DFT results

Q: What does r2SCAN meta-GGA give for tetragonal SrCuTe₂ in No. 129?
A: The enthalpy of formation is -0.96 eV/atom.

Q: What does r²SCAN+rVV10 give for hexagonal Na₆ZnO₄ in No. 186?
A: The net magnetization is 0.00 μB/atom.

Task: estimate the r2SCAN meta-GGA result for interstitial N in Ba4Nb14O23 in Cmmm.
Answer: single-atom nitrogen binding energy in the host 1.18 eV, volume change on inserting one N atom 4.6 Å3 and Δμ_tot of the cell upon incorporation of a single N atom 0.00 μ_B

Task: estimate the r2SCAN meta-GGA result for the (10-11) facet of hexagonal Ti₃RhC₂ in No. 194.
Answer: surface energy 2.30 J/m2

Task: estimate the r2SCAN meta-GGA result for the (118) surface of Nb2W3 in I4/mmm.
Answer: surface energy 3.30 J/m2

Task: estimate the r²SCAN, harmonic result for tetragonal Nb₄N₅ in No. 87.
Answer: lowest Γ-point optical phonon frequency (r2SCAN, negative if imaginary) 126 cm⁻¹, highest q = 0 phonon frequency from the analytic part of the r2SCAN dynamical matrix 650 cm⁻¹, lowest cell-doubling phonon frequency (r2SCAN, negative if imaginary) 95 cm⁻¹, wavenumber of the largest imaginary mode at the r²SCAN level (written as negative, 0 if absent) 0 cm⁻¹, highest frequency in the r²SCAN phonon dispersion 678 cm⁻¹ and ⟨ωph⟩ (r2SCAN) 376 cm⁻¹

Q: What does the study of doping limits (r²SCAN, against HSE06's band edges) give for rhombohedral La₆WO₁₂ in No. 148?
A: The n-type Fermi-level pinning position below the conduction band edge is 1.02 eV and the p-type doping limit above the VBM is 1.20 eV.

Task: estimate the r2SCAN meta-GGA result for monoclinic Sr₂Nb₁₆PO₂₈ in No. 6 (ISPIN = 1).
Answer: theoretical Eg 0.00 eV

Q: What does B3LYP give for monoclinic SrMg₇Hg₈O₁₆ in No. 12?
A: The net magnetization is 0.00 μB/atom.

Task: estimate the r²SCAN+U result for orthorhombic CuB₄O₇ in No. 63.
Answer: largest atomic magnetic moment 0.75 μ_B, μ_0M_s 0.00 T and lowest energy among non-FM spin configurations, referenced to FM -7 meV per magnetic atom

Task: estimate the the study of adsorption in BEEF-vdW (on RPBE's structures) result for the (112) surface of Mo2CoB2 in Immm.
Answer: σ(E_ads) of CO from the BEEF-vdW ensemble 0.16 eV

Q: What does r2SCAN meta-GGA give for the (100) facet of cubic Ta₄C₃N in No. 221 (remark: on the TaC side of (100), N next to Ta, H to C and Ta)?
A: The DFT-r2SCAN reaction barrier for NH₃ dissociation from the adsorbed molecular precursor is 1.12 eV, the r2SCAN NH₃(g) dissociative chemisorption barrier is 0.04 eV and the ETS for NH₃ dissociation in r2SCAN is 0.041 eV.

Q: What does r²SCAN+rVV10 give for orthorhombic La₃B₂N₄ in No. 71?
A: The modulus of rigidity (G) is 81 GPa and the Young's modulus (Y) is 206 GPa.

Q: What does HSE06 hybrid DFT give for monoclinic Zn₁₇FeW₁₈N₃₆ in No. 12?
A: The theoretical Eg is 0.97 eV.

Task: estimate the vdW-DF3-opt2 result for chalcopyrite MgSnAs₂ in No. 122.
Answer: enthalpy of formation -0.32 eV/atom

Task: estimate the r2SCAN meta-GGA result for monoclinic Hg₂Ge₂As₃P in No. 5.
Answer: enthalpy of formation 0.00 eV/atom

Q: What does r²SCANh give for triclinic Sr₇Cu₁₆VSi₈Se₃₂ in No. 1 (remark: the magnetic order is undecided)?
A: The largest atomic magnetic moment is 2.57 μ_B and the μ_0M_s is 0.02 T.

In the lab, B6P (R-3m) shows a density of 2.599 g/cm³ (boron carbide type, 300 K, pycnometric).
Task: estimate the HSE06 hybrid DFT result for rhombohedral B₆P in No. 166.
Answer: theoretical Eg^dir 3.49 eV, mass density 2.63 g cm⁻³ and energy relative to the most stable decomposition products -185 meV/atom

Task: estimate the HSE06 hybrid DFT result for tetragonal Ag₃CuGa₂₀S₃₂ in No. 121.
Answer: theoretical fundamental gap including spin–orbit effects 2.25 eV, mass density 3.82 g cm⁻³ and energy relative to the most stable decomposition products 8 meV/atom

Task: estimate the r2SCAN meta-GGA result for a neutral antimony-site vacancy in cubic Er₃Pd₈Sb₄ in No. 225 (antimony chemical potential at its upper limit).
Answer: formation enthalpy 2.06 eV

Task: estimate the r²SCAN+rVV10 result for rhombohedral Sc₄SeS₂ in No. 166.
Answer: bulk modulus 89 GPa

Q: What does r2SCAN meta-GGA give for the (21-31) facet of hexagonal SmMgIn in No. 189?
A: The surface energy is 1.12 J/m2.

Task: estimate the r2SCAN meta-GGA result for trigonal Ag₁₈CoN₆Se₅O₁₈ in No. 143.
Answer: largest atomic magnetic moment 0.39 μ_B, μ_0M_s 0.02 T and lowest energy among non-FM spin configurations, referenced to FM 48 meV per magnetic atom

Q: What does RPA, on RPBE's structures give for the (10-10) surface of Zr5BSb3 in P63/mcm?
A: The CO adsorption energy E_ads calculated within the random-phase approximation (RPA) is -1.60 eV.